Computed values

| Formula | Symmetry | System | Theory | Remark | Result |
|---|---|---|---|---|---|
| amorphous Nb2O5 network | - | reaction Nb-O + H2S → Nb-SH + H-O of one molecule with one Nb-O bond, breaking one 2.01 Å bond, chosen for its low saddle-point energy, between an attacked Nb with 5 O ligands and a leaving O linking 2 Nb at an angle of 151° | r2SCAN+rVV10 | not checked against measurements; a learned potential made the glass; other bonds change too; the search is unsure in glasses with a metal | energy of the molecule beside the bond before it reacts (relative to the free gas and the empty glass) -0.31 eV |
| Pt(CH2CCH2)* → Pt* + CH2CCH2* on the Pt(111) surface | - | - | RPBE//rev-vdW-DF2 | the saddle has no imaginary mode on a rigid slab | activation barrier from the adsorbed reactant 0.80 eV |
| the aqueous cleavage of the Si-N bond of SiF3-NHSi(NH2)3 (a cluster model of silicon nitride) by F⁻ | - | 3 further explicit waters, etchant at 1 mol/L, associative path | ωB97M-V/SMD//B3LYP-D4 | this method missed its lab check; the change with temperature is unreliable; ωB97M-V's Si-N barriers are far below those from measured etch rates | Gibbs energy barrier at 80 °C (largest rise from the reactants or any minimum reached first) 55.2 kJ/mol; log10 of the Eyring rate per bond in s⁻¹ (80 °C, 1 mol/L of etchant) 4.7 |
| (CH3)2NNH2 adsorbed on Mo(110) with a precoverage of 10.7 NH nm⁻² | - | in-plane cell area 1.12 nm² | rev-vdW-DF2 | this method missed its lab check on clean surfaces | adsorption energy (negative if bound) -0.63 eV |
| alpha-quartz GeO2 | P3121 | Al on Ge's site next to interstitial H, in its lowest form at each charge | DFT-HSE06 | not checked against measurements | lowest principal value of the elastic dipole (positive if it expands the crystal) (charge 0) -0.4 eV; middle principal value of the elastic dipole (positive if it expands the crystal) (charge 0) 1.1 eV; highest principal value of the elastic dipole (positive if it expands the crystal) (charge 0) 3.4 eV |
| reaction Al(CH3CH(CH2)CH3)3I* + Cu* → Al(CH3CH(CH2)CH3)2I* + Cu(CH3CH(CH2)CH3)* on Al/Cu-terminated η2-CuAl(001) (axes b < c < a) | - | - | harmonic transition-state theory on RPBE//rev-vdW-DF2 | DFT didn't follow the whole path | log10 of the forward rate constant in s⁻¹ (200 °C, per site at unit coverages) 4.8; log10 of the forward rate constant in s⁻¹ (300 °C, per site at unit coverages) 6.2; log10 of the forward rate constant in s⁻¹ (400 °C, per site at unit coverages) 7.1; log10 of the backward rate constant in s⁻¹ (300 °C, per site at unit coverages) 0.5 |
| reaction of adsorbed cyclo[CH(O)CHCHCH2CHCH] with adsorbed O to adsorbed cyclo[CH(O)CHCHCHCHCH] and OH on Ir(100) | - | - | optB88-vdW//rev-vdW-DF2 | not checked against measurements | reaction energy (each species adsorbed separately) -0.28 eV |
| AlMo3 | #223 | interstitial phosphorus atom, in 1 bar PH3 + 1 bar H2, provided no compound precipitates | DFT-r2SCAN | not checked against measurements | log10 of the solubility in P atoms per host atom (100 °C) -56.7; log10 of the solubility in P atoms per host atom (400 °C) -31.0; log10 of the solubility in P atoms per host atom (800 °C) -18.9 |
| wurtzite aluminum nitride | - | complex formed by a boron-for-aluminum substitution and a nitrogen self-interstitial, charge 0, spin 1/2, about Cs symmetry, nucleus: Al with 5 N at 1.86 to 2.28 Å, 2.28 Å from the atom with the most spin, mean of 2 alike | PBEsol on HSE06 geometries | the isotropic part lacks core polarization | isotropic ²⁷Al hyperfine coupling a 30.6 MHz; axial ²⁷Al hyperfine coupling b (A∥ = a + 2b) 2.93 MHz |
| a-InGaZnO (In:Ga:Zn = 2:1:2) | - | O atom (bonded to 3 In and 1 Ga; 3.62 Å from the defect) at an O vacancy (charge +2; the missing O was bonded to 2 In and 1 Ga; nearest metals Ga at 2.0 Å, In at 2.2 Å, In at 2.5 Å, Ga at 3.3 Å and Zn at 3.6 Å) | LAK on r2SCAN geometries | such values missed their lab check; a learned potential made the glass; includes a lasting rearrangement of the glass | quadrupole coupling C_Q of ¹⁷O 2.37 MHz |
| cleavage of the Si–O bond in Si(C2H5)(CH3)2-OSiH3 (a model cluster for a silylated oxide or low-k dielectric) by aqueous OH⁻ | - | 3 additional explicit H₂O, etchant at 1 mol L⁻¹, associative reaction path | ωB97M-V/SMD//B3LYP-D4 | this method missed its lab check | Gibbs energy barrier at 25 °C (largest rise from the reactants or any minimum reached first) 70.1 kJ/mol; log10 of the Eyring rate per bond in s⁻¹ (25 °C, 1 mol/L of etchant) 0.5; log10 of the second-order Eyring rate constant per bond in L mol⁻¹ s⁻¹ (25 °C, dilute limit) 0.5 |
| W(CO)6(ads) on clean Ni(111) | - | intact molecule, surface coverage 1.20 nm^-2 | vdW-DF2 | the same calculation in r2SCAN+rVV10 missed its lab check; at best metastable, as a reacted form is lower in r2SCAN+rVV10 | adsorption energy (negative if bound) -0.40 eV |
| bare CoSi2(111) slab whose topmost trilayer is Si–Co–Si | - | Cl atom (in Cl5W; bonded to W; Cl-W 2.27 Å; one of 2 alike) of reacted WCl6 (split into Cl5W (on Co and Si) and Cl (on Si)), adsorbate coverage of 0.91 per nm² | r2SCAN on r2SCAN+rVV10 geometries | other products may be lower | Bader charge of Cl (ground state) -0.47 e; Bader charge of Cl (with the core hole, counting its charge) 0.01 e; adsorbate's gain of Bader electrons with the core hole (which overstates the charge transfer) 0.81 |
| ordered Hf0.5Zr0.5O2 | #7 | complex formed by a vacancy on the oxygen sublattice and a vacancy on the zirconium sublattice, O site, CN = 1 Hf + 2 Zr, ⟨d⟩ = 2.11 Å, M = 0 μB (q = -2) and 1 μB (q = -3) | DD-r2SCAN | - | mass-weighted displacement ΔQ between the charge states (-2/-3) 3.07 amu^½ Å; largest displacement of an atom between the charge states (-2/-3) 0.29 Å |
| freestanding (110)-oriented tetragonal HfO2 (P42/nmc) thin film with a thickness of 8 cation layers | - | Miller indices based on a 3.6 × 3.6 × 5.2 Å unit cell, relaxed in-plane lattice constants, areas taken before relaxation, unpassivated | r2SCAN on r2SCAN+rVV10 geometries | not checked against measurements | magnitude of the difference between its faces' vacuum levels 0.09 eV |
| amorphous form of In2O3 | - | O atom (bonded to 3 In; 2.75 Å from the defect) at interstitial H (charge -1; as a hydroxyl; nearest metals In at 2.5 Å, In at 2.6 Å, In at 2.8 Å, In at 2.9 Å and In at 3.0 Å) | HSE06 on r2SCAN geometries | such values missed their lab check; a learned potential made the glass; it may ionize in a larger cell; metals trap two of the electrons, and in HSE06 such forms are almost never as stable as charge +1; includes a lasting rearrangement of the glass | quadrupole coupling C_Q of ¹⁷O 5.68 MHz |
| zinc-blende GeSi | F-43m | Na on Ge's site | r2SCAN with HSE06 band edges | not converged with the cell's size; a charge may not be stable; such peaks were too low in GaN | emission peak if radiative (hole capture at charge -1) 0.42 eV |
| cobalt | #225 | Al impurity on the (111) surface, aluminum adatom in a threefold fcc hollow of the terrace, coverage of one atom per 7.3 Å of step, on unreconstructed vicinal (332) with terraces of width 11.3 Å and close-packed B steps exposing triangular microfacets | r2SCAN+rVV10 on rescaled PBEsol geometries | - | magnetic moment of Al 0.0 μB |
| amorphous InGaZnO4 | - | In atom (bonded to 6 O and 1 H; to 6 O without the defect; 2.08 Å from the defect) at an O vacancy with one H 4.2 Å away (charge -1; as H on metal; the missing O was bonded to 2 In, 1 Ga and 1 Zn; the metals nearest to the vacant site are In at 1.6 Å, In at 2.0 Å, Zn at 2.2 Å, Ga at 3.3 Å and Ga at 3.4 Å) | DFT-r2SCAN | such values missed their lab check, which had only other elements; a learned potential made the glass; metals trap two of the electrons, and in HSE06 such forms are almost never as stable as charge +1 | quadrupole coupling C_Q of ¹¹⁵In -145 MHz; field-gradient asymmetry η 0.79 |
| SiH3SiHSiH3 adsorbed on Ru/Si-terminated CsCl-type RuSi(110) precovered with 3.1 PF3 per nm² | - | in-plane cell area 0.97 nm² | r2SCAN+rVV10//rev-vdW-DF2 | the same calculation in rev-vdW-DF2 missed its lab check on clean surfaces; an adsorbate has partly split; an adsorbed state may be short-lived | formation energy (against SiH4(g) and H2(g)) -2.25 eV |
| freestanding (110)-oriented tetragonal ZrO2 (P42/nmc) thin film with a thickness of 6 cation layers | - | indexed with a = 3.6 Å, b = 3.6 Å, c = 5.2 Å, coverage of 1 NH3 per 26 Å² on each surface | HSE06 on r2SCAN+rVV10 geometries | not checked against measurements; the bare film is only metastable; it may have no barrier to the lower form; only metastable | energy change from the bare film (per NH3 taken up, negative if favorable) -0.922 eV |
| Ti_ads on Si-terminated C49-TiSi2(110) | - | surface atoms displaced to the lowest-energy structure found in the as-cut cell | RPBE | the same calculation in r2SCAN missed its lab check on pure metals' adatoms; its lowest form is Si vacancy plus Ti on Si's site plus 2 × Si adatom; a lower form of the defect may exist; uses lower magnetic states in which it wasn't relaxed; another, rearranged cut of this plane is lower; this form of the face wouldn't be stable in equilibrium | migration barrier (along [001]) 1.43 eV; activation energy of diffusion, formation plus migration (along [001], stoichiometric crystal at 300 °C) 2.06 eV; saddle-point energy relative to the unreconstructed defect (along [001]) 1.17 eV |
| copper | #225 | Ni-F complex formed by replacing two Cu atoms with one Ni and one F, supercell size: 108 sites | DFT-r2SCAN | this method missed its lab check on indium's pairs in Cu and Ag | binding energy (of the most stable configuration found, positive if they attract) 0.003 eV |
| a C dangling bond (backed by three Si, a C adatom over a second-layer C) near the interface of SiO2 on the polar faces of 4H-SiC | - | 0.5 Å into the amorphous SiO2 from interface 1, the Si face, (0001), of 4H-SiC against SiO2, total charge 0, reaction: among the atoms of C• + H2O, a step that breaks Si-C and O-H and forms C-H | DFT-HSE06 | one path at one site in one model; a more direct path may be much lower; not checked against measurements | reverse barrier 3.22 eV |
| carbon | #227 | substitutional beryllium, charge -1, spin 1/2, about C3v symmetry, nucleus: Be with 4 C at 1.63 to 1.79 Å, part of the defect, 1.79 Å from the atom with the most spin | DFT-HSE06 | - | isotropic ⁹Be hyperfine coupling a 2.07 MHz; axial ⁹Be hyperfine coupling b (A∥ = a + 2b) -3.82 MHz; quadrupole coupling eQVzz/h of ⁹Be 2.05 MHz; field-gradient asymmetry η 0.00; net spin on the atom (in its Voronoi cell) 0.112 electrons; net p spin on the atom (in its PAW sphere) 0.088 electrons |
| prereaction complex for gas-phase formation of Ir(HCOO)Cl2 and HCl from IrCl3 and HCOOH by protonolysis | - | triplet electronic state | r2SCAN-D4//ωB97X-D3(BJ) | not checked against measurements; strong spin-orbit coupling is left out | enthalpy at 298 K relative to the separated reactants -113.6 kJ/mol |
| wurtzite GaN | P63mc | Ca on Ga's site next to Mn on Ga's site, charge -1, spin 2, about Cs symmetry, nucleus: Ga with 4 N at 1.94 to 1.95 Å, 3.12 Å from the atom with the most spin, mean of 2 alike | DD-PBE0 on HSE06 geometries | the isotropic part lacks core polarization | isotropic ⁶⁹Ga hyperfine coupling a 9.62 MHz; axial ⁶⁹Ga hyperfine coupling b (A∥ = a + 2b) 0.70 MHz |
| amorphous In-Zn oxide (In:Zn = 1:5) | - | O atom (bonded to 4 Zn; 2.91 Å from the defect) at interstitial H (charge -1; as H on metal; nearest metals Zn at 1.7 Å, In at 1.9 Å, In at 2.8 Å, Zn at 2.8 Å and Zn at 2.9 Å) | LAK on r2SCAN geometries | such values missed their lab check; a learned potential made the glass; usually not the lowest form at this charge | quadrupole coupling C_Q of ¹⁷O 2.33 MHz |
| palladium silicide | #189 | Fe2P structure, sheared on the (0001) plane in the [-12-10] direction, all other stresses zero | RPBE | not checked against measurements | engineering shear strain at the peak stress 15.4 % |
| Σ3 (111)[1-10] symmetric tilt grain boundary of face-centred cubic gold | - | loaded normal to the GB at 0 K, lateral dimensions fixed, 12-site bicrystal, minimum width 2.9 Å, GB spacing 14 Å, 450 eV cutoff, strain relative to the clean bicrystal length, tension positive | RPBE | - | normal stress (at 0% strain) -0.5 GPa; normal stress (at 3% strain) 3.6 GPa; normal stress (at 6% strain) 6.3 GPa; normal stress (at 9% strain) 8.3 GPa; normal stress (at 12% strain) 9.7 GPa; normal stress (at 12.75% strain) 7.5 GPa |
| freestanding ZrO2 membrane with (001) faces and 6 cation layers, derived from the polar oIII polymorph (Pca2_1) | - | polar direction [001], 1×2 periodicity, 2 each of OH⁻/H⁺ adsorbed on the positive/negative surface, 2 Zr-site Gd and 1 V_O, all per 53 Å² cell, dopants in the film's center | one-shot HSE06 on r2SCAN+rVV10 orbitals and geometries | not checked against measurements; the doped film is only metastable; sensitive to the arrangement of H; the k-mesh can miss a band edge; 4f levels left out | ionisation energy (polarization's positive face) 7.31 eV; ionisation energy (polarization's negative face) 7.80 eV; electron affinity (polarization's positive face) 2.13 eV; electron affinity (polarization's negative face) 2.62 eV; computed band gap (counting any surface states) 5.18 eV |
| polar orthorhombic (Pca21) Hf0.5Zr0.5O2 with Eu on 12.5% of the cation sites and compensating vacancies on 3.12% of the O sites | - | stress-free, one quasi-random Hf14Zr14Eu4O62 cell, single domain, axis 1 the long one and 3 along the polarization as counted from fluorite | DFT-PBEsol | not checked against measurements | piezoelectric constant e33 -0.75 C/m²; piezoelectric constant e31 -0.03 C/m²; piezoelectric constant e32 -1.06 C/m²; piezoelectric constant e15 0.23 C/m²; piezoelectric constant e24 0.77 C/m² |